DFT results

* intermetallic CaAu$_{10}$Zn$_2$ (space group Fmmm): r2SCAN first-neighbor distance r(Au–Zn) 2.66 Å, nearest-neighbour spacing d(Au–Au) 2.74 Å, first-neighbor distance r(Ca–Au) 3.15 Å
* C$_6$H$_{12}$CaO$_{12}$Zn (space group C2/c): r2SCAN+rVV10 shifted to the HSE06 gap n$_∞$ 1.59, high-frequency relative permittivity 2.53, 589 nm refractive index 1.60, long-wavelength birefringence 0.156, double refraction for 589 nm light 0.165, V$_d$ 63
* CaLa$_2$SnN (calcium lanthanum tin nitride) (space group P4/mmm), 119Sn Mössbauer resonance: r2SCAN+rVV10 isomer shift (IS) at the Sn site relative to CaSnO$_3$ or SnO$_2$ 1.74 mm/s, Sn Mössbauer ΔE$_Q$ 0.30 mm/s, electric field gradient V$_{zz}$ at Sn -3.63 ×10²¹ V/m², EFG asymmetry (Sn) 0.00
* Ca$_3$Au$_2$Si$_4$ (calcium gold silicide) (space group C2/m): r2SCAN density of states at the Fermi energy 0.36 per eV per atom
* lithium periodate (space group P2$_1$/c): r2SCAN + SOC electronic band gap at the r2SCAN+SOC level 2.92 eV
* NbRu2Zn (space group P4/mmm): r2SCAN unscreened Drude plasma frequency ħω_p 4.82 eV, minimum unscreened ħω_p over polarizations 3.65 eV, lowest plasmon excitation energy 12.82 eV, solar absorptance of an opaque sample 44 %, light transmittance τ$_v$ of a 10 nm layer 13 %, spectral extent of optical hyperbolicity 0.00 eV
* Y$_8$CSe$_3$S$_3$ (space group R$\bar{3}$m): r2SCAN (remark: metallic, and in good metals electrons carry most of the heat) B/G ratio 1.56, speed of longitudinal sound waves 5.49 km s⁻¹, transverse elastic wave velocity v$_t$ 3.23 km s⁻¹, Debye-averaged speed of sound 3.58 km s⁻¹, Θ$_D$ 373 K, theoretical minimum κ$_L$ 0.82 W/mK
* CoSc6Se5 (space group C2/m): r2SCAN mean atomic volume 20.5 Å³/atom